Ru(0001) (clean surface), surface Ru atom (bonded to 9 Ru, and to F of the adsorbate; 0.1 Å above the adsorbate-free surface's top heavy atom; one of 7 alike) beside the adsorbed product of the step MoF6 → MoF5* + F*, coverage 0.99 per nm² by r²SCAN on r²SCAN+rVV10 geometries (remark: the product may have lower forms) → net Bader charge of the ruthenium atom in the ground state 0.19 e, Ru Bader charge (core-hole state, incl. hole charge) -0.10 e, range of initial-state Ru 3d5/2 core-level shifts among like atoms (max − min) 0.07 eV
amorphous SiO2 with 4.1 OH per nm², reaction OH* + EtOH → OEt* + H2O (EtOH = ethanol), 1.45 nm² cell by ωB97M-V//r²SCAN+rVV10 (remark: not checked against measurements; one patch of a glass that a learned potential made; the gaseous product is hardly bound there; the slab has a lower form) → reaction energy with the products still adsorbed, referenced to the separated reactants -0.18 eV
amorphous InGaZnO4 of low density (5.24 g/cm³), In atom (neighbours O at 2.07, 2.14, 2.16, 2.20, 2.28 and 2.60 Å; nearest metal Ga at 2.88 Å; 3.92 Å from the defect) at an O vacancy (charge +2; the missing O was bonded to 1 In, 1 Ga and 1 Zn; nearest metals Zn at 2.2 Å, Ga at 3.0 Å, Zn at 3.4 Å, In at 3.4 Å and Zn at 3.4 Å) by HSE06 ΔSCF on r²SCAN geometries (remark: not checked against measurements; a learned potential made the glass; the structure isn't a minimum in HSE06; includes a lasting rearrangement of the glass; without the cell's charged background, about 0.2 eV higher per unit of positive charge) → indium 3d core-level binding energy minus its mean value in the film without defects 0.36 eV
amorphous Si3N4 slab terminated by NH2 (4.3 nm⁻²) and NH (4.3 nm⁻²), C atom (in C4H8O; bonded to 3 H and C) of reacted butanal (inserted into a surface Si-N bond), coverage 0.86 per nm² by PBEsol ΔSCF on r²SCAN+rVV10 geometries (remark: its lab check passed, but had no case like this; one small patch, and a learned potential made the glass; the surface is metastable, as it has a lower form; other products may be lower) → C 1s binding energy (referenced to the vacuum level of the adsorbate-free surface, calibrated to one measured line) 289.56 eV
MoCl on N-precovered Mo(110) (7.1 N/nm²), 1.12 nm² cell by rev-vdW-DF2 (remark: this method missed its lab check on clean surfaces) → formation energy, ΔE_form, using solid Mo, HCl gas and H2 gas as references -0.98 eV, coverage-induced change in adsorption energy from the clean surface (positive if weaker) -0.25 eV
Si(111) with one H on each top Si atom, etch step (*Si)GeCl3 + Cl(g) → *Si• + GeCl4(g) (Cl• breaking the last Ge-Si back bond, from the Ge side), 1.15 nm² cell by r²SCAN+rVV10 (remark: its electronic state is in doubt; the saddle covers only a later part of the step) → zero-point vibrational energy correction to the reaction barrier from the path's starting geometry -0.01 eV
m-HfO2, substitutional chromium on the hafnium site, net spin 2 μB at charge +2 and 1 μB at charge +1 by HSE06 (remark: the same atoms are lower as another defect; the host also self-traps holes; such energies were too low in their lab check) → E_opt (vertical), hole photoionization to the valence band from charge +2 1.50 eV
wurtzite AlN (space group P63mc), O on N's site next to a vacancy of N, charge +1, spin 1/2, about Cs symmetry, nucleus: N with 4 Al at 1.88 to 1.89 Å, 4.75 Å from the atom with the most spin, mean of 2 alike by r²SCAN on HSE06 geometries → ¹⁴N NQCC 0.21 MHz, spin density integrated over the atom's Voronoi cell 0.034 electrons
gas-phase dissociation Ir(hfac) → Ir + hfac, hfac: hexafluoroacetylacetonato by ωB97M-V//ωB97X-D3(BJ) (remark: not checked against measurements; includes a large, rough spin-orbit shift) → BDE(0 K) 3.35 eV
4H-SiC, substitutional tin on the silicon site, 4H polytype, hexagonal (h) Si site, neutral, 1e20 defects/cm³, averaged over directions by r²SCAN + T-matrix and Boltzmann transport (remark: this method missed its lab check) → κ_lat at 300 K with the defects modeled as pure mass disorder 169 W/(m·K), lattice thermal conductivity at 300 K with defect scattering from force-constant changes only 349 W/(m·K)